Computed values

With r²SCAN, we obtain for YRh2GaGe [I4mm] a states at the Fermi level of 0.36 per eV per atom.
Calculations on MnFeRuGa [#8] with r²SCAN yield a states at the Fermi level of 0.41 per eV per atom.
Calculations on Hf$_{4}$Ni$_{3}$Cu [#25] with r²SCAN yield a states at the Fermi level of 0.61 per eV per atom.
With r²SCAN, we obtain for Rh5InGa4 [P4/mmm] a states at the Fermi level of 0.26 per eV per atom.
Calculations on Ta$_{4}$Ga$_{2}$N [#55] with r²SCAN yield a states at the Fermi level of 0.32 per eV per atom.
With r2SCAN+U, we obtain for Co$_{2}$Pd$_{2}$O$_{7}$ [#227] a states at the Fermi level of 0.33 per eV per atom.
Calculations on Sc$_{6}$MgFe$_{2}$ [#71] with r²SCAN yield a states at the Fermi level of 1.07 per eV per atom.
Calculations on Sc5CoRu4 [P4/mmm] with r²SCAN yield a states at the Fermi level of 0.62 per eV per atom.
With r²SCAN, we obtain for BaGaAl [#8] a states at the Fermi level of 0.46 per eV per atom.
Calculations on YBi$_{2}$RuO$_{8}$ [#65] with r²SCAN yield a states at the Fermi level of 0.11 per eV per atom.
With r²SCAN, we obtain for Ca$_{16}$Mg$_{12}$Zn [#8] a states at the Fermi level of 0.79 per eV per atom.
Calculations on BaAuTe$_{2}$ [#122] with r2SCAN+rVV10 yield a states at the Fermi level of 0.23 per eV per atom.
Calculations on Y2IrAgAl4 [Amm2] with r²SCAN yield a states at the Fermi level of 0.36 per eV per atom.
With r²SCAN, we obtain for Ba$_{2}$Au$_{7}$Ga$_{2}$ [#12] a states at the Fermi level of 0.31 per eV per atom.
With r²SCAN, we obtain for YMgNi [P-62m] a states at the Fermi level of 0.91 per eV per atom.
With r²SCAN, we obtain for CrFe$_{4}$Co [#123] a states at the Fermi level of 0.67 per eV per atom.